First-principles data

Ti4RuZn3 in P4/mmm by DFT (r2SCAN) -> formation energy -0.37 eV/atom